Computed values

formula & theory & remark & result \\
\hline
Ta(110)/CaF$_2$(111) (fluorite structure) interface & r2SCAN+rVV10 & this method failed a lab check: a work of adhesion's change between two substrates & W$_{sep}$ 0.59 J/m^2; work of adhesion (limited to the metal's work of cohesion) 0.59 J/m^2; contact angle 143 ° \\
Pm-3m SrHg(110) on Cc Cu2SnS3(010) & r2SCAN+rVV10 with HSE06 band edges & this method failed a lab check: a barrier's change between two metals on one substrate & n-type SBH -0.31 eV; p-type SBH 0.91 eV \\
Pd$_7$Se$_4$(010) [P2$_1$2$_1$2] grown on TiSi$_2$(010) [Fddd] & r2SCAN+rVV10 & - & W$_{sep}$ 2.79 J/m^2; shortest film–substrate distance 2.26 angstrom; ΔΦ (Pd$_7$Se$_4$ relative to TiSi$_2$) 0.72 eV \\
MnS(100) [Fm$\bar{3}$m]/BaSe$_3$(001) [P$\bar{4}$2$_1$m] heterojunction & r2SCAN+rVV10 with HSE06 band edges & - & valence band offset (MnS relative to BaSe$_3$) 1.20 eV; conduction band offset (MnS relative to BaSe$_3$) 2.17 eV \\
Si(001) contacted by GdSi, with W segregated at the interface & r²SCAN & - & interface energy E$_{int}$ 0.94 J/m^2 \\
crystalline Ti$_3$NbN$_4$/a-Al$_2$O$_3$ interface & r2SCAN with HSE06 band edges & a learned potential made the glass; doubtful & p-type SBH 4.659 eV \\
crystalline Ir3Ta on amorphous HfO2 & r²SCAN & a learned potential made the glass & work function Φ of the detached electrode 4.777 eV; unrelaxed W$_{sep}$ 2.846 J/m^2 \\
bilayer with PtTeSe on top of SnSe$_2$ & r2SCAN+rVV10 with HSE06 band edges & this method failed a lab check: barrier for holes & valence band offset (SnSe$_2$ relative to PtTeSe) -0.880 eV \\